a-InGaZnO (In:Ga:Zn = 1:4:1), O atom (bonded to 3 Ga and 1 Zn; 3.47 Å from the defect) at interstitial H (charge -1; as a hydroxyl; nearest metals Ga at 2.4 Å, In at 2.4 Å, Ga at 2.5 Å, Zn at 2.6 Å and Ga at 2.7 Å)
functional: r²SCAN
remark: not checked against measurements; a learned potential made the glass; metals trap two of the electrons, and in HSE06 such forms are almost never as stable as charge +1; without the cell's charged background, about 0.2 eV higher per unit of positive charge; with the core hole its sign may differ
initial-state chemical shift of the O 1s binding energy from its mean in the defect-free film: 0.01 eV
change in the atom's initial-state O 1s binding energy on introducing the defect: -0.65 eV